First-principles data

r2SCAN meta-GGA gives an In atom (bonded to 4 O; 2.79 Å from the defect) at interstitial H (charge -1; as a hydroxyl; nearest metals In at 2.4 Å, In at 2.7 Å, In at 2.8 Å, In at 2.8 Å and Zn at 3.2 Å) in amorphous In-Zn mixed oxide with a molar In-to-Zn ratio of 5:1 (remark: not checked against measurements; a learned potential made the glass; it may ionize in a larger cell; metals trap two of the electrons, and in HSE06 such forms are almost never as stable as charge +1; includes a lasting rearrangement of the glass; without the cell's charged background, about 0.2 eV higher per unit of positive charge; with the core hole its sign may differ) a ΔEB(In 1s, initial state) with respect to the pristine-film In average of 0.59 eV and an initial-state chemical shift of the In 1s XPS binding energy from the same atom's defect-free value of 0.34 eV. r2SCAN+rVV10 predicts that polar Pca2₁ ZrO₂ with cation-site fractions of 6.25% Ge and 6.25% Sn (zero stress, one Zr₂₈Ge₂Sn₂O₆₄ SQS supercell, best unconstrained minimum-energy path found for switching 32 f.u.) (remark: not checked against measurements; the path passes a structure below both polar states) has a polarisation switching barrier of 2.0 meV per formula unit. DD-RSH-CAM gives Se_O in hafnon (HfSiO₄) a nearest-neighbor Se-Si distance (charge state +1) of 2.16 Å, a magnitude of the Se displacement from its lattice site for defect charge +1 of 0.37 Å, a nearest-neighbor Se-Si distance (charge state 0) of 2.08 Å, a magnitude of the Se displacement from its lattice site for defect charge 0 of 0.39 Å, a nearest-neighbor Se-Si distance (charge state -2) of 2.41 Å and a magnitude of the Se displacement from its lattice site for defect charge -2 of 0.30 Å. r2SCAN meta-GGA predicts that La on Al's site next to interstitial O in α-Al2O3 (R-3c) (in its lowest form at each charge) (remark: not checked against measurements) has a min eig(Pij), elastic dipole tensor, q = -2, EF − E_VBM = 0 (positive for expansion) of 21.4 eV, a P2 (principal elastic dipole components ordered P1 ≤ P2 ≤ P3, positive = expansive), q = -2, EF = E_VBM of 58.0 eV and a highest principal component of the elastic dipole tensor, P_max (charge state -2, Fermi level at the valence band maximum, positive for expansion of the host) of 63.0 eV. r2SCAN+rVV10 predicts that Pd_4/SiO₂(101) (α-cristobalite, 2.4 OSiMe3 nm⁻², 2.4 OH nm⁻²) (most stable configuration found, no reaction with the surface) (remark: this method missed its lab check; may include a change of the surface itself; an atom lies within the surface; this method wrongly makes the bulk metal magnetic) has a ΔE per atom relative to bulk metal of 1.96 eV. r2SCAN with HSE06 band edges predicts that vanadium (V, which isn't a vacancy) on Al's site in Ga7AlAs8 (F-43m) (an ordered alloy) (remark: a charge may not be stable; this method missed its lab check) has a highest stable charge state of 0.00 e and a lower limit of the stable charge states of -1 e. r2SCAN on r2SCAN+rVV10 geometries predicts that the reaction Si-O + H2S → Si-SH + H-O of one molecule with one Si-O bond in porous organosilicate glass (SiCOH) with two methyl groups to three Si (modelled as Si27C18O45H54) (at one 1.61 Å bond picked for a low transition state, with the attacked Si bonded to 4 O, and the leaving O to 2 Si at an angle of 146° to the bond) (remark: barely checked against measurements; the glass is a bond-switching model; probably about 0.2 eV too low, to judge by coupled cluster on molecules) has a reaction barrier measured from the free molecule and the empty glass of 1.68 eV and an E_act with respect to the molecule's most favorable state next to the bond of 1.86 eV. harmonic transition-state theory on RPBE//rev-vdW-DF2 gives the splitting of surface-bound Ta(CH₃O)₄N into surface-bound Ta(CH₃O)₃N and CH₃O on the nitrogen-terminated (10-11) face of the epsilon phase of TaN a log10 kf(200 °C) in s⁻¹ of 9.3, a log10 kf(300 °C) in s⁻¹ of 10.1, a log10 kf(400 °C) in s⁻¹ of 10.6 and a 300 °C reverse rate constant per site at unit coverages, log10(k/s⁻¹) of -0.7. r2SCAN-D4/SMD//B3LYP-D4 predicts that Si-Cl bond cleavage in Si(SiH₃)₃-Cl (cluster model of halogen-etched Si) by aqueous HF₂⁻ (explicit solvation by 2 further H2O, 1 mol dm⁻³ etchant, by an associative mechanism) (remark: this method missed its lab check; in ωB97M-V/SMD it lies below a neighboring minimum, so is no barrier from that side) has a Gibbs free energy change at 25 °C from the separated reactants to transition state 1 (Si-F bond-forming step) of 21.0 kJ/mol. HSE06 hybrid DFT gives a Si dangling bond backed by two Si and one Ge near the interface of the HfO₂/SiO₂ stack on Si₀.₅Ge₀.₅(001) strained to Si (0.6 Å into the Si0.5Ge0.5 from interface 4, the lower (001) face of Si0.5Ge0.5 against SiO2, total charge +1, reaction: Si-H + H on an anion → bare Si + H2) (remark: one path at one site in one model; this method missed its lab check) a saddle-point energy referenced to the lone neutral dangling bond, a free H₂ molecule and a hole at the Si₀.₅Ge₀.₅ VBM of 0.95 eV and a final-state energy minus the summed energies of the lone neutral dangling bond, gas-phase H₂ and a hole at the Si₀.₅Ge₀.₅ valence band edge of 0.60 eV. rev-vdW-DF2 predicts that the band of the O-H stretch of weakly hydrogen-bonded OH bonded to Hf (one mode per cell) at the reacting site after the step O-H* + RuCp2 → O-Ru(C5H5)* + CpH on hydroxylated monoclinic HfO₂(-111) with terminal and bridging OH densities of 2.3 and 2.3 nm⁻² respectively (in-plane cell area of 1.3 nm²) (remark: the product may have lower forms) has an average bond length for the stretching mode of 0.974 Å. HSE06 on r2SCAN geometries predicts that an O atom (bonded to 4 In; 3.75 Å from the defect) at interstitial H (charge +1; as a hydroxyl; nearest metals In at 2.5 Å, In at 2.6 Å, In at 2.7 Å, In at 2.8 Å and In at 2.9 Å) in In₂O₃ (amorphous) (remark: such values missed their lab check; a learned potential made the glass) has a NQCC C_Q for ¹⁷O of 3.57 MHz.